Calculated properties

When rhombohedral sodium hexachlorozirconate (Na2ZrCl6) (R-3, no. 148) is calculated with rVV10, the lowest optical phonon at the zone centre (negative if imaginary) is 41.86 cm⁻¹.
We ran DFT-PBEsol on tetragonal HfTaNbC3 (I4mm, no. 107) and found that its lowest optical phonon at the zone centre (negative if imaginary) is 143.8 cm⁻¹, its resistivity from phonons at 300 K (in the basal plane) is 22.85 μΩ cm, its resistivity from phonons at 300 K (along c) is 16.35 μΩ cm, its electron-phonon coupling constant λ is 0.692 and its electrons' mean free path at 300 K is 4.818 nm.
We ran GFN1-xTB (tight binding) on In2Al2NP3 (Pmm2) (+1.5% uniaxial strain along [010]) and found that its lowest optical phonon at the zone centre (negative if imaginary) is 56.88 cm⁻¹.
We ran DFT-HSE06 on monoclinic ordered Ba0.75Sr0.25C2 (C2, no. 5) (+3.6% [100]/[010] shear strain) and found that its lowest optical phonon at the zone centre (negative if imaginary) is 44.34 cm⁻¹.
When tetragonal Ta8AlGaGe2 (P422, no. 89) (ε_biax = +2.4% in the (001) plane) is calculated with DFT-r2SCAN, the lowest optical phonon at the zone centre (negative if imaginary) is 88.85 cm⁻¹.
We ran MACE-MPA-0 (machine-learned potential) on AlB2-type vanadium diboride (-1.5% [0001] uniaxial strain) and found that its lowest optical phonon at the zone centre (negative if imaginary) is 457.0 cm⁻¹.
When orthorhombic ordered InP0.8Sb0.2 (Imm2, no. 44) (ε_biax = -3.6% in the (100) plane) is calculated with GFN1-xTB (tight binding), the lowest optical phonon at the zone centre (negative if imaginary) is -30.40 cm⁻¹.
We ran DFT-r2SCAN on trigonal ordered Zn0.5Hg0.5Se (P3m1, no. 156) (lattice parameters set to CdHgSe2 values) and found that its lowest optical phonon at the zone centre (negative if imaginary) is 23.26 cm⁻¹.
We ran DFT-PBEsol on hexagonal W2AlC (P63/mmc, no. 194) (ε_biax = -2.25% in the (10-10) plane) and found that its lowest optical phonon at the zone centre (negative if imaginary) is 61.08 cm⁻¹.
When cubic BaPt4Zn (F-43m, no. 216) is calculated with DFT-HSE06, the lowest optical phonon at the zone centre (negative if imaginary) is 29.40 cm⁻¹.
We ran DFT (LDA) on hexagonal diamond Si (P63/mmc) (+0.5% uniaxial strain along [0001]) and found that its lowest optical phonon at the zone centre (negative if imaginary) is 97.41 cm⁻¹.
When tetragonal SrPtPb3 (I4mm, no. 107) (P = 5 GPa) is calculated with MACE-MPA-0 (machine-learned potential), the lowest optical phonon at the zone centre (negative if imaginary) is 23.71 cm⁻¹.